1. ordered Mo0.5W0.5GeSi [Amm2, no. 38]: PET-OMAD-S (machine-learned potential) enthalpy of formation -0.31 eV per atom